MgRuIrGa (F-43m), on the lattice of MgRuIrSn by DFT-r2SCAN => average distance from each atom to its closest neighbor 2.723 angstrom, avg. NN distance at the Ga site (8 neighbors) 2.723 angstrom
CoNbTi₄ (P4/mmm), +6.75% shear deformation between [001] and [100] by DFT-r2SCAN => average distance from each atom to its closest neighbor 2.670 angstrom, smallest first-neighbour distance of niobium 2.833 angstrom, d_max from Nb to its first coordination shell 3.084 angstrom
CdSn₅Se₆ (C2/m), in the Sn₅GeSe₆ lattice by DFT-r2SCAN => average distance from each atom to its closest neighbor 2.905 angstrom, avg. NN distance at the Cd site (6 neighbors) 2.887 angstrom
HgCd₂Se₃ (Cc), under biaxial strain of +1.5% in the (001) plane, other dimensions fixed by DFT-r2SCAN => average distance from each atom to its closest neighbor 2.681 angstrom, smallest first-neighbour distance of mercury 2.699 angstrom, d_max from Hg to its first coordination shell 2.709 angstrom
CaBa₄Se₅ (R3̄m), in the Ba₄CaTe₅ lattice by DFT-HSE06 => average distance from each atom to its closest neighbor 3.440 angstrom, avg. NN distance at the Se site (6 neighbors) 3.458 angstrom
KGeAs (P6₃mc), in the KGeP lattice by DFT-r2SCAN => average distance from each atom to its closest neighbor 2.738 angstrom, avg. NN distance at the As site (3 neighbors) 2.483 angstrom
MgBa₄S₅ (R3̄m), in the Ba₄MgSe₅ lattice by DFT-r2SCAN => average distance from each atom to its closest neighbor 3.186 angstrom, avg. NN distance at the S site (6 neighbors) 3.216 angstrom
SrMgO2 (P4/nmm), on the lattice of BaMgO2 by DFT-HSE06 => average distance from each atom to its closest neighbor 2.170 angstrom, avg. NN distance at the Sr site (14 neighbors) 3.103 angstrom
InScK₂O₄ (P2/m), in the K₂TlInO₄ lattice by DFT-r2SCAN => average distance from each atom to its closest neighbor 2.350 angstrom, avg. NN distance at the Sc site (6 neighbors) 2.206 angstrom
HfGeN₂O (I4mm), in the HfZrN₂O lattice by DFT-r2SCAN => average distance from each atom to its closest neighbor 1.984 angstrom, avg. NN distance at the Ge site (5 neighbors) 2.074 angstrom
YGa2Ge2 (P-3m1), on the lattice of YAl2Ge2 by DFT-r2SCAN => average distance from each atom to its closest neighbor 2.614 angstrom, avg. NN distance at the Ga site (4 neighbors) 2.531 angstrom
ZnCu₂GeTe₄ (I4̄), under biaxial strain of +1% in the (110) plane, other dimensions fixed by DFT-r2SCAN => average distance from each atom to its closest neighbor 2.595 angstrom, smallest first-neighbour distance of zinc 2.653 angstrom, d_max from Zn to its first coordination shell 2.659 angstrom
Si₂CGe (P6₃mc), under biaxial strain of -2.25% in the (0001) plane, other dimensions fixed by DFT-r2SCAN => average distance from each atom to its closest neighbor 2.017 angstrom, smallest first-neighbour distance of silicon 1.903 angstrom, d_max from Si to its first coordination shell 2.022 angstrom
TiYB₄ (P6/mmm), in the YZrB₄ lattice by DFT-r2SCAN => average distance from each atom to its closest neighbor 2.118 angstrom, avg. NN distance at the Ti site (12 neighbors) 2.471 angstrom
aluminium arsenide (AlAs) (P4₂/mnm), -3.6% strain along [110], no Poisson relaxation by DFT-r2SCAN => average distance from each atom to its closest neighbor 2.415 angstrom, smallest first-neighbour distance of arsenic 2.409 angstrom, d_max from As to its first coordination shell 2.448 angstrom
ZnAgIn₂Ba (I4mm), in the BaMg₂AgZn lattice by DFT-r2SCAN => average distance from each atom to its closest neighbor 2.941 angstrom, avg. NN distance at the In site (4 neighbors) 2.887 angstrom
NbIrLi (P-62m), on the lattice of NbIrZn by DFT-r2SCAN => average distance from each atom to its closest neighbor 2.645 angstrom, avg. NN distance at the Li site (12 neighbors) 2.796 angstrom
ScZr3 (P4/mmm), on the lattice of YZr3 by DFT-r2SCAN => average distance from each atom to its closest neighbor 3.197 angstrom, avg. NN distance at the Sc site (12 neighbors) 3.388 angstrom
CsClF6 (R-3m), +2% uniaxial strain along [11-20], other dimensions held by DFT-r2SCAN => average distance from each atom to its closest neighbor 1.977 angstrom, smallest first-neighbour distance of chlorine 1.796 angstrom, d_max from Cl to its first coordination shell 1.798 angstrom
AlLu₂Si₂ (Immm), in the Hf₂AlSi₂ lattice by DFT-r2SCAN => average distance from each atom to its closest neighbor 2.541 angstrom, avg. NN distance at the Lu site (15 neighbors) 3.068 angstrom
Ti₂HfS₂Se₄ (P3m1), in the HfSn₂S₂Se₄ lattice by r2SCAN+rVV10 => average distance from each atom to its closest neighbor 2.578 angstrom, avg. NN distance at the Ti site (6 neighbors) 2.579 angstrom
FeO (Cmcm) by DFT-PBEsol (remark: doubtful: the cell's symmetry or starting geometry may have kept it from a lower structure) => average distance from each atom to its closest neighbor 1.965 angstrom, avg. NN distance at the Fe site (4 neighbors) 2.026 angstrom
MgHf₂N (Cmcm), in the Hf₂ZnN lattice by DFT-r2SCAN => average distance from each atom to its closest neighbor 2.287 angstrom, avg. NN distance at the Mg site (2 neighbors) 2.575 angstrom
Sn₅SSe₂Te₂ (R3̄m), in the Pb₅SSe₂Te₂ lattice by DFT-r2SCAN => average distance from each atom to its closest neighbor 3.116 angstrom, avg. NN distance at the Sn site (6 neighbors) 3.140 angstrom
YGa2AlN4 (Pmm2), on the lattice of ScGa2AlN4 by DFT-r2SCAN => average distance from each atom to its closest neighbor 1.922 angstrom, avg. NN distance at the Y site (4 neighbors) 2.177 angstrom
Al₂InRe (I4/mmm), in the MnInAl₂ lattice by DFT-PBEsol => average distance from each atom to its closest neighbor 2.759 angstrom, avg. NN distance at the Re site (12 neighbors) 2.807 angstrom
LuMgNO (Pmc2₁), in the MgLaNO lattice by DFT-r2SCAN => average distance from each atom to its closest neighbor 2.167 angstrom, avg. NN distance at the Lu site (4 neighbors) 2.250 angstrom
silver gallate (AgGaO₂) (I4̄2d), +2.4% strain along [110], no Poisson relaxation by DFT-HSE06 => average distance from each atom to its closest neighbor 1.989 angstrom, smallest first-neighbour distance of gallium 1.853 angstrom, d_max from Ga to its first coordination shell 1.855 angstrom
Ca₂Sr₂Sb₂S (I4/mmm), in the Sr₂Ca₂Bi₂S lattice by DFT-HSE06 => average distance from each atom to its closest neighbor 2.957 angstrom, avg. NN distance at the Sb site (9 neighbors) 3.596 angstrom
AuSr₂P (R3m), in the Ba₂AuP lattice by DFT-r2SCAN => average distance from each atom to its closest neighbor 3.216 angstrom, avg. NN distance at the Sr site (6 neighbors) 3.347 angstrom
ZnCdGa4O8 (C2/m), +2.4% shear strain between [001] and [010] by DFT-r2SCAN => average distance from each atom to its closest neighbor 1.928 angstrom, smallest first-neighbour distance of zinc 2.055 angstrom, d_max from Zn to its first coordination shell 2.160 angstrom
Li₃NaSe₂ (P4̄m2), in the NaLi₃S₂ lattice by DFT-r2SCAN => average distance from each atom to its closest neighbor 2.547 angstrom, avg. NN distance at the Se site (8 neighbors) 2.570 angstrom